Calculated properties

w-GaN:Lu with Lu at 50% of cation sites, 0 GPa, Ga₂₄Lu₂₄N₄₈ quasirandom supercell, single configuration / r²SCAN+rVV10 / cell volume per cation 27.21 Å³ / ratio of the c to the a lattice parameter 1.502 / u_avg (wurtzite internal parameter) 0.4002
otherwise hydrogen-terminated 4H-SiC(0001̄) surface with steps one bilayer high, reaction SiCl2(g) → SiCl2* (addition to dangling bonds; the Si atom bridges the two sites) at an atom of a step's edge and a top atom bonded to it (bare Si and bare C), surface supercell of 2.62 nm² / HSE06-D3(BJ)//r²SCAN+rVV10 (remark: not checked against measurements) / reaction energy relative to the separated reactants -2.73 eV
amorphous 4:2:3 indium-gallium-zinc oxide, O atom (bonded to 3 In and 1 Ga; 3.05 Å from the defect) at an O vacancy holding one H (charge +1; as H on metal; the missing O was bonded to 3 In; nearest metals In at 2.0 Å, In at 2.2 Å, In at 2.2 Å, Ga at 3.0 Å and Zn at 3.1 Å) / HSE06 on r²SCAN geometries (remark: such values missed their lab check; a learned potential made the glass) / nuclear quadrupole coupling constant C_Q of ¹⁷O 2.84 MHz
dimerized Si(100)-(2×1) with one terminal Si-F bond per dimer atom, etch step (*O)(*Si)(*SiF)SiF + HF(g) → (*O)(*SiF)SiF2 + *SiH (HF breaking the Si-Si back bond; O inserted in one of its back bonds), in-plane cell area of 1.18 nm² / r²SCAN+rVV10 (remark: its k-points omit Γ, so the gap may be too wide) / slab HOMO energy vs. vacuum before the reaction step -6.86 eV / pre-reaction lowest unoccupied energy level of the slab with respect to vacuum -5.20 eV
HfO₂(1̄11) (monoclinic, hydroxylated, 2.3 terminal OH nm⁻² + 2.3 bridging OH nm⁻²), F atom (bonded to C; one of 6 alike) of intact adsorbed octafluorocyclobutane, 0.76 nm⁻² coverage / r²SCAN+rVV10 / F–C bond length 1.34 Å / height above the topmost non-hydrogen atom of the adsorbate-free surface 4.0 Å
gas-phase dissociative ionization e⁻ + SiMe3(CH2tBu) → SiMe3⁺ + CH2tBu + 2 e⁻ / PBE0-D3(BJ)//ωB97X-D3(BJ) (remark: not checked against measurements) / 0 K thermochemical threshold energy 9.82 eV
amorphous indium-zinc oxide (1:1 In:Zn), In atom (neighbours O at 2.14, 2.22, 2.23, 2.24, 2.26 and 2.29 Å; nearest metal Zn at 2.91 Å; 4.82 Å from the defect) at an O vacancy (charge +1; the missing O was bonded to 1 In and 2 Zn; nearest metals Zn at 1.7 Å, Zn at 1.9 Å, In at 2.4 Å, In at 3.4 Å and Zn at 3.6 Å) / r²SCAN (remark: a learned potential made the glass; it may ionize in a larger cell; this form is never the stable one in HSE06) / s-projected atomic spin population (PAW sphere) 0.004 electrons / atomic p spin population (PAW sphere) 0.000 electrons / n_d↑ − n_d↓ in the atom's PAW sphere 0.000 electrons
Mo(110) slab, initially bare, with H surface coverage of 1.2 atoms per square nanometre, reaction H(g) → H(surface), cell area 0.84 nm² / RPBE//r²SCAN+rVV10 (remark: r2SCAN+rVV10 missed its lab check) / ΔE_r averaged over coverage from 0 to this value -2.87 eV
Nb-doped 2H-MoSe₂ (P63/mmc, 12.5% of Mo sites substituted, 2.0×10²¹ cm⁻³), bulk layered compound, periodic impurities in the neutral charge state, lattice vectors from r2SCAN+rVV10 before doping, SOC off / r²SCAN on r²SCAN+rVV10 geometries (remark: not checked against measurements) / shift of the lowest split CBM level upon doping 0.077 eV / spectral weight of the lowest sublevel of the split CBM 81 % / doping-induced energy shift of the second level from the bottom of the split CB edge manifold 0.187 eV / spectral weight of the second-lowest level of the split conduction band edge 12 %
gaseous Ir(MeCp)(C2H4)2, name: bis(ethylene)(methylcyclopentadienyl)iridium / PBE0-D3(BJ)//ωB97X-D3(BJ) (remark: not checked against measurements) / IE_v 7.33 eV / adiabatic ionization energy 6.83 eV
gas-phase dissociative ionization e⁻ + Si(SiMe3)F3 → Si(SiMe3)F2 + F⁺ + 2 e⁻ / B2GP-PLYP-D3(BJ)//ωB97X-D3(BJ) (remark: not checked against measurements) / 0 K thermochemical threshold energy 24.16 eV
reaction MoCl(CO)₅(g) → Mo(CO)₅(g) + Cl(g) / ωB97M-V//ωB97X-D3(BJ) (remark: not checked against measurements) / bond cleavage energy at 0 K 2.83 eV
clean GaN(101̄0) surface after uptake of 18.3 F atoms/nm², cell area 0.99 nm² / r²SCAN+rVV10 (remark: a rebuilt layer, which a real surface needn't reach) / mean net atomic charge (Bader) of added F with 2 Ga neighbors -0.76 e / mean F-Ga bond length for added F bonded to 2 Ga 1.933 Å
cubic Cu (copper) (Fm3̄m), interstitial-substitutional B-P pair (P on the Cu site), 108-atom host supercell / PBEsol on rescaled r²SCAN geometries (remark: not checked against measurements; the lone B has another site of nearly the same energy) / maximum binding energy among the configurations examined (attraction positive) 0.403 eV
calcium- and zirconium-codoped wurtzite GaN, with 16.7% and 16.7% of cation sites occupied, respectively, fully relaxed, single Ga₃₂Ca₈Zr₈N₄₈ SQS, single domain / HSE (remark: the same calculation in r2SCAN+rVV10 missed its lab check) / piezoelectric charge constant d33 11.0 pm/V / piezoelectric charge constant d31 -4.9 pm/V / piezoelectric charge constant d15 -4.0 pm/V / d33,f with in-plane substrate clamping, along c 6.15 pm/V
aqueous cleavage of the Ge-Si bond of Ge(OSiH3)(SiH3)2-SiH3 (a cluster model of SiGe under its native oxide) by water, neat H₂O, direct path not via an adduct, 3 added explicit H₂O / ωB97M-V/SMD//B3LYP-D4 (remark: this method missed its lab check; ωB97M-V's barriers for Ge and SiGe are far above those from measured etch rates) / Δ‡G at 25 °C (greatest increase from the reactants or any preceding local minimum) 165.1 kJ/mol / log10 of the Eyring rate constant per bond (s⁻¹) in pure water at 25 °C -16.1
wurtzite AlN with compensating vacancies on 4.17% of the cation sites and compensating vacancies on 4.17% of the N sites, stress-free, Al46N46 cell / HSE06 on r²SCAN+rVV10 geometries (remark: this method missed its lab check) / theoretical E_gap (counting any defect levels) 2.74 eV
gas-phase dissociative ionization e⁻ + iPrOH → OiPr + H⁺ + 2 e⁻, parent molecule: isopropanol / r²SCAN-D4//ωB97X-D3(BJ) / 0 K thermochemical threshold energy 17.83 eV
amorphous In-Ga oxide (In:Ga = 1:1), metal with a share of the trapped electrons at interstitial H (charge -1; with two electrons trapped on metals) / HSE06 ΔSCF on r²SCAN geometries (remark: not checked against measurements; a learned potential made the glass; some sites may ionize in a larger cell; some sites aren't minima in HSE06; most sites include a lasting rearrangement of the glass; most sites are probably less stable than at charge +1) / intersite spread in the chemical shift of the In 3d photoelectron binding energy (1σ, restricted to the 23 sites where that atom is In) 0.21 eV
an isolated pair of neutral Ti and Fe atoms, lowest electronic state found, classical scattering by the repulsive part of the potential, Ti striking Fe at rest, by laboratory energy / scalar-relativistic r²SCAN (remark: not checked against measurements) / S_n at 186 eV 256 eV Å² / S_n at 557 eV 488 eV Å² / S_n at 1857 eV 912 eV Å² / S_n at 5571 eV 1380 eV Å²
carbon-depositing step CCHCHCHC* → CHCHCHC* + C* on the (101̄1) face of ruthenium / r²SCAN+rVV10//rev-vdW-DF2 (remark: not checked against measurements) / reaction energy with each species adsorbed separately -0.58 eV
atomic H adlayer on Al/Ni-terminated NiAl(110), A = 0.94 nm² / r²SCAN+rVV10//rev-vdW-DF2 (remark: not checked against measurements) / E_form per adsorbate (mean, 14.9 nm⁻², H₂(g) reference) -0.25 eV / E_form per adsorbate (mean, 17.0 nm⁻², H₂(g) reference) -0.22 eV
gas-phase reaction Ni(CO)3(py) → Ni(CO)2(py) + CO, py: pyridine / a collision-limit estimate on r²SCAN-D4//PBE0-D3(BJ) (remark: not checked against measurements) / log10 k_∞ (s⁻¹), upper bound, 200 °C 2.5 / log10 k_∞ (s⁻¹), upper bound, 300 °C 5.1 / log10 k_∞ (s⁻¹), upper bound, 400 °C 6.8
a-SiO₂ with a surface OH coverage of 4.1 per nm², reaction Ru(acac)2(CO)2 → Ru(acac)2(CO)* + CO (Ru(acac)2(CO)2 = bis(acetylacetonato)dicarbonylruthenium) at a full inhibitor layer of bis(dimethylamino)dimethylsilane (bound by SiMe2(NMe2)2 + H* → SiC4H12N* + C2H7N; 2.1 per nm²), 1.45 nm² periodic slab, gas held at 10 Pa / transition-state theory on r²SCAN+rVV10 (remark: not checked against measurements; one patch of a glass that a learned potential made; the slab has a lower form; with estimated vibrations) / log10 of the net rate per site in s⁻¹ at 150 °C, ignoring competing reactions -23.3 / log10 of the net rate per site in s⁻¹ at 250 °C, ignoring competing reactions -19.6 / log10 of the net rate per site in s⁻¹ at 350 °C, ignoring competing reactions -17.0